formula	space group	case	functional	remark	result
ordered YSc0.5In0.5N2	I4/mmm	neutral indium vacancy defect, 32-atom cell	PBE	-	mean radial displacement of the defect's first coordination shell (positive outward) 0.137 Å; maximum host-atom displacement 0.141 Å
NbW2MoSe8	Pmm2	neutral molybdenum on the tungsten site (site 1 of 2), 24-atom cell	PBE+D3(BJ)	-	mean radial displacement of the defect's first coordination shell (positive outward) -0.002 Å; maximum host-atom displacement 0.007 Å
ordered In0.75Ga0.25Te0.5Se0.5	P3m1	neutral tellurium on the selenium site (site 2 of 2), 32-atom cell	PBE+D3(BJ)	-	mean radial displacement of the defect's first coordination shell (positive outward) 0.073 Å; maximum host-atom displacement 0.076 Å
TaNb2Ru9	P4/mmm	neutral niobium vacancy defect, 24-atom cell	PBE	-	mean radial displacement of the defect's first coordination shell (positive outward) -0.098 Å; maximum host-atom displacement 0.152 Å
TiHfCN	R3m	neutral hafnium vacancy defect, 28-atom cell	r2SCAN	-	mean radial displacement of the defect's first coordination shell (positive outward) 0.099 Å; maximum host-atom displacement 0.120 Å
GaAl6As5Sb2	Cm	neutral aluminum vacancy defect (site 6 of 6), 42-atom cell	r2SCAN	-	mean radial displacement of the defect's first coordination shell (positive outward) -0.057 Å; maximum host-atom displacement 0.230 Å
Sc2Ta2GaAs	F222	neutral Sc-on-Ga antisite, 36-atom cell	PBE	-	mean radial displacement of the defect's first coordination shell (positive outward) 0.065 Å; maximum host-atom displacement 0.091 Å
HfZrTi2N4	I-4m2	neutral N vacancy (next to 2 Hf, 3 Ti and 1 Zr), 32-atom cell	PBE	-	mean radial displacement of the defect's first coordination shell (positive outward) 0.052 Å; maximum host-atom displacement 0.086 Å
ordered Ge1.5Si1.5N4	R-3m	neutral silicon vacancy defect (6-fold site), 28-atom cell	PBE	-	mean radial displacement of the defect's first coordination shell (positive outward) 0.138 Å; maximum host-atom displacement 0.138 Å
Ge3C	P3m1	neutral carbon vacancy defect, 36-atom cell	LDA	-	mean radial displacement of the defect's first coordination shell (positive outward) -0.246 Å; maximum host-atom displacement 1.501 Å
GeSi5	P3m1	neutral Si vacancy (site 4 of 10), 48-atom cell	PBE	-	mean radial displacement of the defect's first coordination shell (positive outward) 0.416 Å; maximum host-atom displacement 0.675 Å
HfSnO4	Cmmm	neutral Sn vacancy, under +3% of biaxial strain in the (001) plane ({001} on the underlying tetragonal axes), 24-atom cell	PBEsol	-	mean radial displacement of the defect's first coordination shell (positive outward) 0.222 Å; maximum host-atom displacement 0.525 Å
B20 CoGe	P213	neutral Ge-on-Co antisite, 32-atom cell	PBEsol	doubtful: the result may have an error that comes from the set-up or the analysis	mean radial displacement of the defect's first coordination shell (positive outward) 0.051 Å
lithium aluminum disulfide	P3m1	neutral aluminum vacancy defect, 36-atom cell	PBEsol	-	mean radial displacement of the defect's first coordination shell (positive outward) 0.118 Å; maximum host-atom displacement 1.840 Å
Ge4STe3	Cm	neutral Ge-on-S antisite, 32-atom cell	r2SCAN	-	mean radial displacement of the defect's first coordination shell (positive outward) -0.086 Å; maximum host-atom displacement 0.250 Å
SiO2	P6322	neutral O vacancy (site 1 of 2), 36-atom cell	PBE	-	mean radial displacement of the defect's first coordination shell (positive outward) -0.321 Å; maximum host-atom displacement 0.630 Å
MoSi4C5	P3m1	neutral C vacancy (site 5 of 5), 40-atom cell	r2SCAN	-	mean radial displacement of the defect's first coordination shell (positive outward) -0.150 Å; maximum host-atom displacement 0.209 Å
Ru3Rh2NiAl6	C2/m	neutral aluminum on the ruthenium site (8-fold site), 24-atom cell	PBE	-	mean radial displacement of the defect's first coordination shell (positive outward) 0.114 Å; maximum host-atom displacement 0.126 Å
TiVO4	Cmmm	neutral oxygen vacancy defect (next to 2 Ti and 1 V), 24-atom cell	PBE	-	mean radial displacement of the defect's first coordination shell (positive outward) 0.283 Å; maximum host-atom displacement 0.313 Å
CuAu-ordered GaP0.5As0.5	-	neutral phosphorus on the arsenic site, 32-atom cell	PBE	-	mean radial displacement of the defect's first coordination shell (positive outward) -0.068 Å; maximum host-atom displacement 0.068 Å
NbWAl6	Cmmm	neutral aluminum on the niobium site, 32-atom cell	r2SCAN	-	mean radial displacement of the defect's first coordination shell (positive outward) -0.025 Å; maximum host-atom displacement 0.061 Å
GaAlO3	Cm	neutral Al vacancy (4-fold site), 30-atom cell	PBEsol	-	mean radial displacement of the defect's first coordination shell (positive outward) 0.126 Å; maximum host-atom displacement 0.176 Å
orthorhombic lanthanum scandate	Pnma	neutral lanthanum vacancy defect, 40-atom cell	PBEsol	-	mean radial displacement of the defect's first coordination shell (positive outward) 0.294 Å; maximum host-atom displacement 0.516 Å
AgAl	P-6m2	neutral silver vacancy defect, 36-atom cell	PBEsol	-	mean radial displacement of the defect's first coordination shell (positive outward) -0.057 Å; maximum host-atom displacement 0.088 Å
scandium(III) telluride	R-3m	neutral scandium vacancy defect, 35-atom cell	PBE+D3(BJ)	-	mean radial displacement of the defect's first coordination shell (positive outward) -0.072 Å; maximum host-atom displacement 0.110 Å
ordered Sc0.4In0.4Ga0.2N	R3m	neutral nitrogen vacancy defect (site 2 of 5), 30-atom cell	LDA	-	mean radial displacement of the defect's first coordination shell (positive outward) 0.028 Å; maximum host-atom displacement 0.106 Å
YNiAl	P-62m	neutral aluminum on the nickel site (9-fold site), 27-atom cell	PBEsol	-	mean radial displacement of the defect's first coordination shell (positive outward) 0.073 Å; maximum host-atom displacement 0.124 Å
Sc6In2GaN9	P-31m	neutral N vacancy (site 1 of 3), 36-atom cell	PBE	-	mean radial displacement of the defect's first coordination shell (positive outward) 0.054 Å; maximum host-atom displacement 0.221 Å
ZrSnSe4	P-3m1	neutral Se vacancy (next to 3 Sn), 24-atom cell	PBE+D3(BJ)	-	mean radial displacement of the defect's first coordination shell (positive outward) 0.021 Å; maximum host-atom displacement 0.609 Å
GaP	R-3m	neutral P vacancy, 28-atom cell	PBE	-	mean radial displacement of the defect's first coordination shell (positive outward) -0.190 Å; maximum host-atom displacement 0.393 Å
Hf4CN3	Pm-3m	neutral carbon vacancy defect, 32-atom cell	PBE	-	mean radial displacement of the defect's first coordination shell (positive outward) 0.062 Å; maximum host-atom displacement 0.062 Å
ordered Si0.5Sn0.5	Cm	neutral silicon vacancy defect (site 2 of 5), 30-atom cell	PBEsol	-	mean radial displacement of the defect's first coordination shell (positive outward) -0.384 Å; maximum host-atom displacement 1.735 Å